First-principles data

## NiGa2Se4 [I-42m, tetragonal]
PBEsol results
formation energy from the elements: -0.39 eV atom⁻¹

## ordered W0.25Mo0.75 [Immm, orthorhombic]
HSE03 results
V/N: 15.5 Å^3/atom

## Sc3In3YN7 [R3m]
r2SCAN results
remark: doubtful: two programs disagree under PBEsol
directionally averaged lattice thermal conductivity κ_L at 300 K: 9.020 W/m·K
phonon thermal conductivity along the c-axis at 300 K: 6.974 W/m·K
direction-averaged lattice contribution to the thermal conductivity at 300 K with every element isotopically pure: 9.027 W/m·K

## In2SnTe5 [P1]
PET-MAD-S 1.6 (machine-learned potential) results
V/N: 40.1 Å^3/atom

## RbAgPbF6 [P312, trigonal]
PBEsol results
remark: doubtful
average ε_∞: 2.377
directionally averaged long-wavelength refractive index: 1.542

## Sc2S2Se [Immm, orthorhombic]
PBEsol results
compression modulus: 59 GPa

## ordered PbCdS0.5Se1.5 [R3m, rhombohedral]
SevenNet-l3i5 (machine-learned potential) results
remark: without LO-TO splitting
highest-frequency Γ mode without LO–TO splitting: 206 cm⁻¹

## ordered Ga0.5Al0.5O [R-3m, rhombohedral], +2.4% strain along [1-100], no Poisson relaxation
r2SCAN+D4 results
D(E) averaged from about 0.2 eV below to about 0.2 eV above E_F: 0.017 states/eV per atom

## ordered Al0.5Ga0.5Se [Cm, monoclinic], keeping the AlGaTe2 lattice
rVV10 results
remark: without LO-TO splitting
highest-frequency Γ mode without LO–TO splitting: 354 cm⁻¹

## NbPt2Ni [I-4m2, tetragonal]
HSE06 results
computed band-gap energy: 0.00 eV

## Sc3Ag2Zn [P4/mmm, tetragonal]
r2SCAN results
V/N: 19.4 Å^3/atom

## LiBS2 [I-42d]
LAK results
V/N: 15.0 Å^3/atom

## YGeNO2 [Imma, orthorhombic]
r2SCAN results
m_e*: 0.70 m0

## MgCd2Zn3Se6 [P3m1]
r2SCAN results
remark: without LO-TO splitting
highest-frequency Γ mode without LO–TO splitting: 316 cm⁻¹

## stannite ZnAg2SnTe4
PBEsol results
C44: 21.23 GPa
Voigt-Reuss-Hill Poisson ratio ν_VRH: 0.357
longitudinal sound velocity v_l (polycrystalline): 3.310 km/s
transverse acoustic velocity v_T in polycrystalline form: 1.561 km/s
Θ_D (elastic): 166.1 K

## KAg3TiSe4 [P-43m, cubic]
GAM results
compression modulus: 22 GPa

## IrPdZnGa [F-43m, cubic]
PBEsol+DMFT results
computed band-gap energy: 0.00 eV

## Mn2RuC6As6 [P-31m]
mBEEF results
net magnetization: 0.67 Bohr magnetons per atom

## K3LuBr6 [R3]
r2SCAN results
formation energy from the elements: -2.15 eV atom⁻¹

## Ga2STe2 [Imm2]
PBEsol results
lowest ω_opt(Γ) (< 0 if imaginary): 60.37 cm⁻¹
directionally averaged lattice thermal conductivity κ_L at 300 K: 4.451 W/m·K
direction-averaged lattice contribution to the thermal conductivity at 300 K with every element isotopically pure: 4.534 W/m·K

## Pb2CrSbO6 [C2/m, monoclinic]
r2SCAN results
net magnetization: 0.30 Bohr magnetons per atom

## ordered CdS0.75Se0.125Te0.125 [R3m, rhombohedral], +1% uniaxial deformation along [0001]
HSE06 results
computed minimum direct band gap: 0.489 eV
strain-induced change in total energy: 0.584 meV/atom
uniaxial stress (tension positive): 0.698 GPa

## SrVNiAs2 [I-4m2, tetragonal]
r2SCAN results
transverse acoustic velocity v_T in polycrystalline form: 2.342 km/s
Θ_D (elastic): 288.1 K

## TiPdGe [P-62m, hexagonal], +1.2% isotropic strain within the (0001) plane
rSCAN results
D(E) averaged from about 0.2 eV below to about 0.2 eV above E_F: 0.405 states/eV per atom